Calculated properties

ReS2Se2Ta (R3m)
functional: PBE+D3(BJ)
volumetric mass density: 8.704 g/cc
average distance from each atom to its closest neighbor: 2.468 Å
lattice constant a: 3.325 Å
lattice parameter c: 35.23 Å
mean distance between the tantalum site and the 6 closest atoms: 2.520 Å

KLiTe2 (P6_3/mmc)
functional: PBE+D4
remark: without LO-TO splitting
top zone-centre optical mode: 191 1/cm

Bi2NaZn4 (R-3m), using the NaAg4Bi2 cell parameters
functional: GGA-PBE
DOS within ~0.2 eV of EF: 0.326 states/eV per atom

zinc-blende SZn
functional: revPBE
calculated band gap: 2.35 eV
measured: band gap = 3.68 eV (zinc blende, direct, bulk)